Computed values

Task: estimate the r2SCAN result for monoclinic CdZn5S4Se2 (Pm, no. 6).
Answer: calculated largest eigenvalue gap in the neighborhood of the Fermi level 2.036 eV and calculated E_gap (HOMO-LUMO) 2.036 eV